{"formula": "O interstitial in amorphous In-Ga-O (In:Ga = 2:1)", "case": "site whose relaxed q = 0 state is a peroxy group, bonds in Å: first O to Ga 1.92 and In 2.18, second O to In 2.15 and 2.26", "xc": "HISS", "remark": "a learned potential made the glass; not checked against measurements, and a related check on crystals missed; a single hole may be bound too weakly; one site in one model", "effective Hubbard correlation energy U of the defect [eV]": -1.03}
{"formula": "HfO2 (hafnium dioxide)", "sg": "Pca21, no. 29", "case": "Ta-Y pair (Ta_Hf–Y_Hf), charge +1, spin 1/2, about C1 symmetry, nucleus: Hf with 7 O at 2.03 to 2.28 Å, 4.53 Å from the atom with the most spin", "xc": "PBEsol on HSE06 geometries", "remark": "the electron may be partly the host's own", "local spin population from Voronoi analysis [electrons]": 0.001}
{"formula": "a-ZnSnO3", "case": "reaction Zn-O + H2O → Zn-OH + H-O of one molecule with one Zn-O bond, at one 1.99 Å bond picked as typical, with the attacked Zn bonded to 4 O, and the leaving O to 4 Zn at angles of 90°, 109° and 113° to the bond, with the molecule beside it, before it reacts", "xc": "r²SCAN+rVV10", "remark": "a learned potential made the glass; other bonds change too", "partial charge of the attacked zinc from Bader analysis [e]": 1.31, "Bader effective charge of the departing O atom [e]": -1.25, "Bader charge of the molecule-derived O [e]": -1.32, "Bader charge q(H) of the transferred atom [e]": 0.65}
{"formula": "metathesis reaction ZrF4 + BCl3 → ZrClF3 + BCl2F in the gas phase", "xc": "ωB97X-D3(BJ)", "molar entropy of the transition structure for elementary step 2 of 2 on the singlet PES relative to the separated reactants (298 K, 1 bar) [J/(mol K)]": -155.9, "ZPE correction to the TS enthalpy relative to the isolated reactants (singlet surface, step 2 of 2) [kJ/mol]": 2.8}
{"formula": "Cu (copper)", "sg": "Fm-3m, no. 225", "case": "interstitial C paired with Ni substituting for Cu, supercell size: 108 sites", "xc": "RPBE on rescaled r²SCAN geometries", "remark": "not checked against measurements; only an order of magnitude, with no vibrational entropy", "common logarithm of the equilibrium pair formation constant at 100 °C (pairs over the product of unbound solutes, each normalised per host atom, at infinite dilution)": 7.4, "common logarithm of the equilibrium pair formation constant at 400 °C (pairs over the product of unbound solutes, each normalised per host atom, at infinite dilution)": 4.4}
{"formula": "ordered InAs0.25P0.75", "sg": "P-43m, no. 215", "case": "Br incorporated on the P sublattice (Br_P), ordered alloy", "xc": "DD-RSH-CAM", "most positive thermodynamically stable charge state [e]": 2, "lowest thermodynamically stable charge state [e]": 0.00}
{"formula": "gaseous Ta(NH2)F4", "xc": "ωB97X-D3(BJ)", "dipole moment [D]": 2.53}
{"formula": "CHNH2(a) → CHNH(a) + H(a) on the Si-terminated (110) face of Mo5Si3", "xc": "RPBE//rev-vdW-DF2", "barrier height from the adsorbed reactant to the transition state [eV]": 1.37}
{"formula": "indium zinc oxide (amorphous, 2 In per 1 Zn)", "case": "O atom (bonded to 3 In and 1 Zn; 2.81 Å from the defect) at interstitial H (charge -1; as H on metal; nearest metals In at 1.9 Å, In at 2.0 Å, Zn at 2.9 Å, In at 3.1 Å and In at 3.1 Å)", "xc": "DFT (r2SCAN)", "remark": "not checked against measurements; a learned potential made the glass; usually not the lowest form at this charge; without the cell's charged background, about 0.2 eV higher per unit of positive charge; with the core hole its sign may differ", "O 1s binding energy shift in the initial-state approximation, relative to the O mean in the pristine film [eV]": -0.10, "change in the atom's initial-state O 1s binding energy on introducing the defect [eV]": 0.00}
{"formula": "TiO2:Zn,Ta (α-PbO2 type, 4 Zn_Ti + 8 Ta_Ti per 12 f.u.)", "case": "fully optimized lattice, most stable atomic arrangement found", "xc": "HSE06 on r²SCAN+rVV10 geometries", "remark": "the same calculation in r2SCAN+rVV10 missed its lab check; these methods wrongly put other TiO2 phases below rutile; the α-PbO2-type cell's phonons weren't tested", "total energy with respect to the rutile phase [meV per formula unit]": 31.6}
{"formula": "antiferrodistortive strontium titanium oxide", "case": "Ru incorporated on the Ti sublattice (Ru_Ti), μ_tot(q = +2) = 2 μB, μ_tot(q = +1) = 3 μB", "xc": "hybrid DFT (HSE06)", "remark": "the carrier changes its orbital on the way; depends on the cell's size; may include a distortion of the host itself; such barriers missed their lab check, and real ones can be far lower", "electron capture barrier Eb (classical, CCD, initial charge state q = +2) [eV]": 1.26, "Marcus barrier height for electron trapping at the defect with charge +2 [eV]": 1.41, "ΔEb for h⁺ capture (Marcus), initial charge state +1 [eV]": 0.05}
{"formula": "tetragonal germanium oxide", "case": "Cr incorporated on the Ge sublattice (Cr_Ge), μ_tot(q = 0) = 2 μB, μ_tot(q = -1) = 3 μB", "xc": "HISS", "remark": "such values missed their lab check", "full width at half maximum of the emission band at 0 K for electron capture at charge 0 [eV]": 0.67}
{"formula": "B4 zinc monoxide", "case": "Si-H pair (Si_Zn–H_i), μ_tot(q = +2) = 1 μB, μ_tot(q = +1) = 0 μB", "xc": "HISS", "remark": "one charge is never the lowest (negative U); the pair isn't bound at some charges; such values missed their lab check", "E_rel (q = +2, from the q = +1 geometry) [eV]": 1.71, "S (q = +2, from the q = +1 geometry)": 38, "ħω_eff, charge state q = +2, along the +2/+1 configuration coordinate [meV]": 42, "E_rel (q = +1, from the q = +2 geometry) [eV]": 1.53, "S (q = +1, from the q = +2 geometry)": 26, "ħω_eff, charge state q = +1, along the +2/+1 configuration coordinate [meV]": 57}
{"formula": "RuSi (ruthenium monosilicide)", "sg": "Pm-3m, no. 221", "case": "Li in an interstitial position (Li_i)", "xc": "DFT (r2SCAN)", "remark": "not checked against measurements; it pushes an atom of Si off its site", "solution energy of Li relative to bulk Li [eV]": 5.13}
{"formula": "polar orthorhombic (Pca21) Hf0.5Zr0.5O2 with Al on 6.25% of the cation sites, Ti on 3.12% of the cation sites and compensating vacancies on 1.56% of the O sites", "case": "stress-free, one quasi-random Zr15Hf14Al2TiO63 cell, single domain, axis 1 the long one and 3 along the polarization as counted from fluorite", "xc": "r²SCAN+rVV10", "remark": "not checked against measurements; uncertain, as one strain is very soft", "d33 piezoelectric coefficient [pm/V]": -2.4, "d31 piezoelectric coefficient [pm/V]": -6.8, "d32 piezoelectric coefficient [pm/V]": -1.7, "d15 piezoelectric coefficient [pm/V]": -6.8, "d24 piezoelectric coefficient [pm/V]": 12.3}
{"formula": "a free-standing (100) film of 6 cation layers cut from β (C2/m) Ga2O3", "case": "indexed on a 12.2 × 3.0 × 5.8 Å cell, 2×1 cell, bare, doped with 1 Si for Ga and 1 N for O per 35 Å² cell, dopants in the outermost cation layer", "xc": "r²SCAN+rVV10", "remark": "not checked against measurements", "shortest interatomic distance between Si and N [angstrom]": 1.73, "mean Δ(bond vector) far from dopants [angstrom]": 0.00}
{"formula": "clean Ge(100)-p(2×2) with buckled dimers", "case": "Cl atom (bonded to Ta; Cl-Ta 2.33 Å; one of 3 alike) of intact adsorbed TaCl5, surface coverage 0.78 nm⁻²", "xc": "r²SCAN ΔSCF on r²SCAN+rVV10 geometries", "remark": "not checked against measurements; less sure, as electrons probably drifted into a level that the hole pulls down", "Cl 2p3/2 binding energy shift with respect to the mean Cl bonded to Ta in the free TaCl5 molecule (5 atoms) [eV]": -2.18, "CLS_FS of Cl 2p3/2 with respect to Cl bonded to Ta in gaseous TaCl5, a mean over 5 such atoms [eV]": -1.84}
{"formula": "amorphous indium gallium zinc oxide with an atomic ratio of In:Ga:Zn = 3:2:1", "case": "In atom (bonded to 6 O; 2.92 Å from the defect) at interstitial H (charge -1; as H on metal; nearest metals Ga at 1.7 Å, In at 2.1 Å, In at 2.1 Å, In at 2.9 Å and Ga at 3.2 Å)", "xc": "HSE06 on r²SCAN geometries", "remark": "such values missed their lab check, which had only other elements; a learned potential made the glass; usually not the lowest form at this charge", "nuclear quadrupole interaction constant C_Q(¹¹⁵In) [MHz]": 151}
{"formula": "Fe", "sg": "Im-3m", "case": "in shear on (110) along [001], other stresses relaxed", "xc": "RPBE", "remark": "the same calculation in PBEsol missed its lab check; functionals differ widely for this metal; in PBEsol an instability sets in before the peak", "ideal shear strength τ_max (first peak of true stress vs. strain) [GPa]": 15.6}
{"formula": "bare Al(111)", "case": "surface Al atom (bonded to 9 Al, and to N of the adsorbate; level with the adsorbate-free surface's top heavy atom; one of 3 alike) beside the adsorbed product of the step NH2* → NH* + H* (earlier: NH2 is adsorbed alone), coverage 0.91 per nm²", "xc": "r²SCAN ΔSCF on r²SCAN+rVV10 geometries", "remark": "its lab check passed, but had no case like this; the product may have lower forms", "BE(Al 2p3/2) relative to the Fermi edge with single-line experimental calibration [eV]": 72.91, "binding energy offset of the aluminum 2p3/2 photoemission peak from the substrate's own peak [eV]": 0.26, "initial-state term of ΔEB(Al 2p3/2) relative to the substrate line [eV]": 0.18, "final-state contribution to the Al 2p3/2 core-level shift relative to the substrate peak [eV]": 0.08}
{"formula": "bare C-type (bixbyite) In2O3(111)", "case": "etch step F2(g) → F (on 1 In and 1 O) + F (on 2 In), with the surface's In-O parted (F2 breaking its F-F bond), simulation box with 1.78 nm² in-plane area", "xc": "r²SCAN+rVV10", "remark": "not checked against measurements; no saddle was found; the barrier from the intact adsorbed state is unknown", "E_act (measured from the beginning of the reaction pathway) [eV]": 0.00}
{"formula": "β-carborundum", "case": "P-vacancy pair (P_Si–V_Si), 3C polytype, charge -1, spin 1, about Cs symmetry, nucleus: P with 4 C at 1.70 to 1.85 Å, part of the defect, 3.71 Å from the atom with the most spin", "xc": "hybrid DFT (HSE06)", "remark": "the isotropic part lacks core polarization", "eigenvalue of A(³¹P) closest to zero [MHz]": -0.03, "³¹P hyperfine parameter Ayy (principal value of intermediate magnitude) [MHz]": -0.50, "strongest principal phosphorus-31 hyperfine coupling [MHz]": 1.39}
{"formula": "amorphous indium gallium zinc oxide with an atomic ratio of In:Ga:Zn = 1:2:1", "case": "O atom (bonded to 1 In and 2 Ga; 2.73 Å from the defect) at interstitial H (charge -1; as H on metal; nearest metals Zn at 1.6 Å, Ga at 1.8 Å, Ga at 2.6 Å, Ga at 3.2 Å and In at 3.2 Å)", "xc": "LAK on r²SCAN geometries", "remark": "such values missed their lab check; a learned potential made the glass; usually not the lowest form at this charge; includes a lasting rearrangement of the glass", "¹⁷O quadrupolar coupling constant C_Q [MHz]": 4.33}
{"formula": "non-polar orthorhombic (Pbcn) HfO2 with Ho on 6.25% of the cation sites and compensating vacancies on 1.56% of the O sites", "case": "stress-free, one quasi-random Hf30Ho2O63 cell", "xc": "r²SCAN+rVV10", "crystal volume per cation-sublattice site [Å³]": 36.39}
{"formula": "GaN in the flat-layer P6_3/mmc-type hexagonal structure (planarity imposed), with Mg on 8.33% and Ge on 8.33% of cation sites", "case": "relaxed lattice parameters and positions (zero stress), one Ga40Mg4Ge4N48 SQS, no configurational averaging", "xc": "r²SCAN+rVV10", "Ga effective coordination number": 3.7, "mean bond distance of Ga to its bonded neighbours [angstrom]": 1.950, "Mg effective coordination number": 4.1, "mean bond distance of Mg to its bonded neighbours [angstrom]": 2.062, "Ge effective coordination number": 4.1, "mean bond distance of Ge to its bonded neighbours [angstrom]": 1.914}
{"formula": "As dangling bond (backed by two Ga and one As) with added F near the interface of Al2O3 on As-terminated GaAs(001)", "case": "in GaAs, 1.2 Å from the lower As-terminated GaAs(001)/Al2O3 interface (no. 2)", "xc": "hybrid DFT (HSE06)", "remark": "one site in one model; the passivant doesn't stay bonded at the defect; the defect moves or rebonds away from this site; this method missed its lab check", "isotropic part of the 75As hyperfine tensor at the atom with the largest spin, charge state -1 [MHz]": 125.4}
{"formula": "alpha-quartz silicon(IV) oxide", "case": "Ga-Mg pair (Ga_Si–Mg_Si), charge 0, spin 1/2, about C1 symmetry, nucleus: Ga with 4 O at 1.74 to 2.21 Å, part of the defect, 3.55 Å from the atom with the most spin", "xc": "PBEsol on HSE06 geometries", "remark": "the isotropic part lacks core polarization", "A_iso(⁶⁹Ga) [MHz]": -0.80, "dipolar hyperfine coupling T(⁶⁹Ga) (A∥ = A_iso + 2T) [MHz]": 0.32}
{"formula": "the aqueous oxidation of the Si-Si bond of Si(OH)3-SiH2CH3 (a cluster model of carbon-doped silicon) by HO2⁻", "case": "3 further explicit waters, etchant at 1 mol/L, multistep oxidation", "xc": "ωB97M-V/SMD//B3LYP-D4", "remark": "this method missed its lab check", "relative Gibbs energy of the pre-reactive complex (25 °C, separated reactants as zero) [kJ/mol]": -11.5, "G_rel of the 1st TS (forming Si–O bond, 25 °C, zero at separated reactants) [kJ/mol]": 26.7, "ΔG(separated reactants → intermediate adduct) at 25 °C [kJ/mol]": 4.9, "ΔG‡ of TS2 for Si–O formation with Si–Si cleavage, O–O cleavage and H transfer at 25 °C, measured from the separated reactants [kJ/mol]": 28.9, "Gibbs free energy of the product complex relative to the separated reactants at 25 °C [kJ/mol]": -571.4}
{"formula": "Al at the Si site near the SiO2-on-Al0.25Ga0.75N polar-face interfaces", "case": "Al0.25Ga0.75N(000-1)/a-SiO2, N face, interface 2, 5.7 Å into a-SiO2, site coordinated by 4 O", "xc": "TASK", "remark": "one site in one model; the same calculation in HSE06 missed its lab check", "Fermi level position above the Al0.25Ga0.75N VBM where the stable charge state changes between 0 and -1 [eV]": 0.20}
{"formula": "indium zinc oxide (amorphous, 1 In per 2 Zn)", "case": "O atom (neighbours Zn at 1.96 Å (which has 5 O), Zn at 1.97 Å (4 O), In at 2.13 Å (6 O), In at 2.25 Å (6 O)), pristine structure from quench run 5", "xc": "r²SCAN ΔSCF", "remark": "not checked against measurements; a learned potential made the glass", "O 1s core-level binding energy shift relative to the O average in the defect-free film [eV]": -0.47}
{"formula": "gaseous Si(NHSiMe3)", "case": "name: (trimethylsilylamido)silicon", "xc": "binary-encounter-Bethe (BEB) theory on G0W0 levels//ωB97X-D3(BJ)", "remark": "not checked against measurements", "electron-impact total ionization cross section (TICS) at 8 eV [Å²]": 0.390, "electron-impact total ionization cross section (TICS) at 10 eV [Å²]": 0.927, "electron-impact total ionization cross section (TICS) at 12 eV [Å²]": 1.93, "electron-impact total ionization cross section (TICS) at 15 eV [Å²]": 4.15, "electron-impact total ionization cross section (TICS) at 20 eV [Å²]": 8.76, "electron-impact total ionization cross section (TICS) at 30 eV [Å²]": 14.8}
{"formula": "TS2 for aqueous cleavage of the Si-Si bond of Si(OH)3-SiH2SiH3 (silicon cluster model) by HF2⁻", "case": "3 further explicit waters, etchant at 1 mol/L, associative path; at this point: Si-Si breaks and H transfer", "xc": "ωB97M-V/SMD//B3LYP-D4", "Wiberg bond index (WBI) for the Si-Si bond to the departing group": 0.17, "IAO charge on the central Si atom [e]": 1.94, "intrinsic atomic orbital (IAO) charge of the departing silicon [e]": -0.37}